LDA run on TaNbAs2 (Imm2), (010) surface, 6.9 Å film finished: work function = 4.98 eV
PBE run on TiNiSi4 (R-3m), (11-20) surface, 7.3 Å film finished: work function = 4.53 eV